Simulation summary

| Compound | Symmetry | Functional | V/N [Å^3/atom] |
|---|---|---|---|
| Li$_{4}$GaBSb$_{2}$ | R$\bar{3}$m, rhombohedral | PET-MAD-S 1.6 (machine-learned potential) | 17 |